sapphire (aluminum oxide), F_O–H_i complex, charge -1, spin 1/2, about C1 symmetry, nucleus: Al with 1 H at 1.58 Å and 5 O at 1.88 to 2.15 Å, 3.6 Å from the atom with the most spin by DD-PBE0 on HSE06 geometries (remark: this charge is never the stable one) -> quadrupole coupling eQVzz/h of ²⁷Al -14.8 MHz, net spin on the atom (in its Voronoi cell) 0.041 electrons
aluminum nitride, point defect N_Al, charge -2, spin 1, about Cs symmetry, nucleus: Al with 4 N at 1.88 to 1.89 Å, 4.47 Å from the atom with the most spin, mean of 2 alike by DD-PBE0 on HSE06 geometries -> quadrupole coupling eQVzz/h of ²⁷Al -0.80 MHz, net spin on the atom (in its Voronoi cell) 0.002 electrons